{"formula": "HgCdTe2", "sg": "P3m1, #156", "case": "[11-20] axis strained uniaxially by -3%", "xc": "PET-OMAD-S (machine-learned potential)", "remark": "without LO-TO splitting", "highest zone-center phonon [cm⁻¹]": 147}
{"formula": "Ti2HfSiO8", "sg": "Pm, #6", "xc": "PBEsol", "theoretical band gap [eV]": 1.73}
{"formula": "BiCuTe2", "sg": "P3m1, #156", "xc": "PET-OMat-S (machine-learned potential)", "volume [Å³ per atom]": 33.5}
{"formula": "GaSc5Y2N8", "sg": "P4/mmm, #123", "case": "(001) in-plane biaxial strain of +2%", "xc": "PBEsol", "lattice constant a [Å]": 4.680, "lattice constant c [Å]": 8.895, "density [g/cm³]": 4.981, "mean distance to the nearest neighbour [Å]": 2.190, "shortest distance from Sc to its first shell of neighbours [Å]": 2.159, "longest distance from Sc to its first shell of neighbours [Å]": 2.342}
{"formula": "SnTaPb2O6", "sg": "P4/mmm, #123", "xc": "MACE-MPA-0 (machine-learned potential)", "formation energy [eV per atom]": -1.88}
{"formula": "PCl5", "sg": "P2_1/c, #14", "xc": "PBE+D3(BJ)", "remark": "doubtful", "hole mass (harmonic mean over directions) [m_e]": 3.708}
{"formula": "AlSc4YN6", "sg": "P4mm, #99", "xc": "PBEsol", "remark": "doubtful: the average over energy may be far from the value at the Fermi level itself, and can even change the other way", "density of states within about 0.4 eV of the Fermi level [states/eV per atom]": 0.036}
{"formula": "NbAg2", "sg": "I4/mmm", "case": "at 9 GPa", "xc": "PBEsol", "volume [Å³ per atom]": 15.9}
{"formula": "LuTaO4", "sg": "P-4m2", "xc": "PBE", "lattice constant a [Å]": 3.575, "lattice constant c [Å]": 5.398, "density [g/cm³]": 10.11, "mean distance to the nearest neighbour [Å]": 2.085, "shortest distance from Ta to another atom [Å]": 2.016, "measured": "LuTaO4 (phase not stated): density = 9.75 g/cm³"}
{"formula": "InS", "case": "sheet, -0.75% uniaxial strain in its plane, at right angles to a shortest lattice vector", "xc": "PBE", "remark": "doubtful", "hole mass (harmonic mean over directions) [m_e]": 3.839}
{"formula": "Mg2Si", "sg": "Fm-3m, #225", "xc": "optB88-vdW", "theoretical band gap [eV]": 0.37, "measured": "band gap = 0.77 eV (cubic)"}
{"formula": "Al4PAs2Sb", "sg": "P3m1, #156", "case": "at the lattice parameters of Ga4PAs2Sb", "xc": "r2SCAN", "elastic constant C33 [GPa]": 159.2, "elastic constant C44 [GPa]": 33.14, "Poisson's ratio (Hill average)": 0.267, "longitudinal speed of sound in a polycrystal [km/s]": 5.995, "transverse speed of sound in a polycrystal [km/s]": 3.382, "elastic Debye temperature [K]": 390.6}
{"formula": "BiRbS2", "sg": "R-3m, #166", "xc": "SCAN", "volume [Å³ per atom]": 28.7}
{"formula": "Hg3PAs", "sg": "P-6m2, #187", "case": "at the lattice parameters of Cd3PAs", "xc": "PBEsol", "mean distance to the nearest neighbour [Å]": 2.570, "mean distance from the Hg site to its first shell of neighbours [Å]": 2.706}
{"formula": "CdZnSeTe", "sg": "R3m", "xc": "LDA", "lowest optical phonon at the zone centre (negative if imaginary) [cm⁻¹]": 38.85}
{"formula": "Cr4GeO8", "sg": "C2/m, #12", "xc": "r2SCAN", "magnetic moment [μB per atom]": 0.92}
{"formula": "VTi2Li6F18", "sg": "P-3, #147", "xc": "PBE+U", "lattice constant a [Å]": 8.741, "lattice constant c [Å]": 4.541}
{"formula": "Ni3Pt2Co", "sg": "Cm, #8", "case": "(100) in-plane biaxial strain of +2.4%", "xc": "PBEsol", "density of states within about 0.2 eV of the Fermi level [states/eV per atom]": 1.349, "spin polarisation near the Fermi level [%]": -68.35, "largest spin moment on one atom [μB]": 1.885, "energy relative to the unstrained cell [meV/atom]": 12.02, "mean in-plane stress, positive in tension [GPa]": 6.040}
{"formula": "CdZnTe2", "sg": "P-4m2, #115", "xc": "PBE0", "theoretical band gap [eV]": 2.62}
{"formula": "SiGe", "sg": "P3m1, #156", "case": "(0001) in-plane biaxial strain of +1.2%", "xc": "PBEsol", "energy relative to the unstrained cell [meV/atom]": 3.628, "mean in-plane stress, positive in tension [GPa]": 2.227}
{"formula": "β-Sn3N4", "case": "(0001) in-plane biaxial strain of +1%", "xc": "PBEsol", "strain normal to the (0001) plane [%]": -0.523}
{"formula": "AuSbAsI", "sg": "R3m, #160", "xc": "PBE+D3(BJ)", "theoretical band gap [eV]": 0.00}
{"formula": "Sn3Zn2O5", "sg": "I4/mmm", "xc": "MACE-MPA-0 (machine-learned potential)", "remark": "without LO-TO splitting", "highest zone-center phonon [cm⁻¹]": 529}
{"formula": "NiPd3", "sg": "Pm-3m", "case": "on the lattice of Al3Ni", "xc": "LAK", "density of states within about 0.2 eV of the Fermi level [states/eV per atom]": 1.196, "spin polarisation near the Fermi level [%]": -76.78, "largest spin moment on one atom [μB]": 1.125}